{"compound": "ordered GaTe0.25S0.75", "system": "2D sheet", "method": "vdW-DF-cx", "remark": "doubtful: it includes the strain energy of another functional's geometry", "mixing enthalpy ΔH_mix with respect to GaS and GaTe in the same 2D structure [meV/atom]": 35.51}